formula  symmetry  system  theory  optical absorption threshold at 10 per micron [eV]  power reflection coefficient at 589 nm [%]  index of refraction at 589 nm  k (589 nm)  index of refraction at 193 nm  k (193 nm)
Zn₂YLaAs₂O₂  P2₁/m, monoclinic  2/2 SL  DFT-r2SCAN  2.537  32.08  3.612  0.026  1.455  1.886